rev-vdW-DF2 gives the band of the antisymmetric Si-Cl stretch of Cl bonded to Si (mixed with the skeletal bend at Si bonded to C, two Cl and O; one mode per cell) at the reacting site after the step O-H* + Si(nPr)Cl3 → O-Si(nPr)Cl2* + HCl on α-cristobalite SiO2(101) with 4.9 single silanols per nm² (1.6 nm² cell) (remark: not checked against measurements; the product may have lower forms) an IR intensity per cell with the field normal to the surface of 4.3 km/mol.